DFT results

crystal & system & functional & remark & Al-C bond length (min) [angstrom] & longest Al-C bond distance [angstrom] & shortest Al–O bond length to the surface [angstrom] & length of the longest bond from aluminum to surface oxygen [angstrom] & Δz above the uppermost heavy atom of the adsorbate-free surface [angstrom] \\
\hline
hydroxylated anatase TiO$_{2}$(001) at a terminal OH coverage of 4.7 nm⁻² & Al atom (in C2H6Al; bonded to 2 C, and to 2 O of the surface) of the adsorbed product of the step O-H* + AlMe3 → O-AlMe2* + CH4, coverage = 0.78/nm2 & r²SCAN+rVV10 & the real surface's full reconstruction is left out; the product may have lower forms & 1.95 & 1.97 & 1.83 & 1.90 & 1.0 \\